First-principles data

chlorinated m-HfO2(-111) with Cl coverages of 2.3 nm⁻² terminal and 6.9 nm⁻² bridging, etch step *HfCl3 + HF(g) → *HfCl3-F + H (on 1 O) (HF splitting its H-F bond), surface unit cell of 1.31 nm² by r²SCAN+rVV10 (remark: not checked against measurements; includes the strain of a crowded layer) → forward activation barrier starting from the adsorbed reactant 1.04 eV, TS energy relative to separated reactants 0.66 eV, activation energy of the reverse reaction 0.37 eV
amorphous Al2O3 with 7.2 OH per 100 Å² of surface, reaction O-H* + acetone → O-(acetone·H)*, 1.11 nm² surface unit cell by HSE06-D3(BJ)//r²SCAN+rVV10 (remark: r2SCAN+rVV10 missed its lab check on barriers; includes a surface proton's move; one patch of a glass that a learned potential made; the slab has a lower form) → E_TS − E_IS, with the adsorbed state as initial state (IS) 1.24 eV